Simulation summary

Crystal	Space group	Case	Functional	Remark	Result
amorphous In-Zn-O with In:Zn = 5:1	-	O atom (bonded to 3 In at 2.07 to 2.14 Å), quenched structure 4, no defects	HSE06 on r2SCAN geometries	such values missed their lab check; a learned potential made the glass	C_Q (e²qQ/h) of ¹⁷O 5.62 MHz
amorphous In-Zn-O with In:Zn = 1:5	-	O atom (neighbours Zn at 1.94 Å (which has 4 O), Zn at 2.04 Å (4 O), Zn at 2.05 Å (5 O), In at 2.06 Å (5 O)), undefected host, quenched structure no. 4, broadening width 1 eV, energies corrected to reproduce the experimental peak in ZnO	r2SCAN with half a core hole	not checked against measurements; a learned potential made the glass	maximum cross-section σ$_{max}$ of the 1st of 4 O K-edge absorption peaks 0.60 Mb; oxygen K-edge photoabsorption cross section at peak 2 of 4 1.11 Mb; O K-edge absorption cross section at the 3rd of 4 peaks 0.94 Mb; peak absorption cross section σ$_{peak}$ at the oxygen K edge (4th peak out of 4) 0.87 Mb
clean Ir(111) surface	-	C atom (bonded to 2 H, N and C; one of 4 alike) of intact adsorbed SiH2(NEt2)2, coverage 0.63 × 10¹⁴ cm⁻²	PBEsol ΔSCF on r2SCAN+rVV10 geometries	not checked against measurements; at best metastable, as a reacted form is lower	core-level C 1s binding-energy shift (relative to C bonded to 2 H, N and C in gaseous SiH2(NEt2)2, after adding the adsorbate-free surface's work function) -0.64 eV
ZrN (zirconium nitride)	#225	one O atom captured by the Zr monovacancy, O coordinated by 3 Zr and 4 N	r2SCAN	-	d$_{min}$(O-Zr) 2.03 angstrom; d$_{min}$(O-N) 2.28 angstrom; d(O–V_Zr) with the vacancy at the nearest ideal Zr site 1.62 angstrom
interstitial Mg in amorphous HfO$_{2}$	-	net charge +2, mean of the cells	PBEsol on r2SCAN geometries	not checked against measurements; a learned potential made the glass; a lower path may be missing	ΔE‡ for 10 Å migration from the lowest-energy site 2.61 eV
β-Si$_{3}$N$_{4}$(0001) with 6.0 × 10¹⁴ NH$_{2}$/cm² and 6.0 × 10¹⁴ NH/cm²	-	etch step (*N)2(*NH)SiCl + HF(g) + H2O(g) → (*N)2(*NH)SiF + HCl(g) + H2O(g) (HF replacing Cl, with H2O as the proton's relay), in-plane cell area of 1.50 nm²	RPBE//r2SCAN+rVV10	not checked against measurements	pre-reaction coadsorption energy of the two molecules (negative values indicate binding) -0.62 eV
gaseous VCl3(NEt2)	-	name: trichloro(diethylamido)vanadium	ωB97M-V//ωB97X-D3(BJ)	not checked against measurements	vertical EA 2.51 eV; electron affinity E(optimized neutral) − E(optimized anion) 3.09 eV
interstitial H in amorphous In-Ga-Zn oxide (In:Ga:Zn = 2:1:2)	-	mean over sites	DD-PBE0 + transition-state theory with r2SCAN prefactors	a learned potential made the glass; not checked against measurements; in r2SCAN it would probably ionise first at some sites	log10 of the hop rate (s⁻¹) for the lowest-barrier H jump between metal atoms, charge state -1, 100 °C 2.2; log10 of the hop rate (s⁻¹) for the lowest-barrier H jump between metal atoms, charge state -1, 250 °C 5.3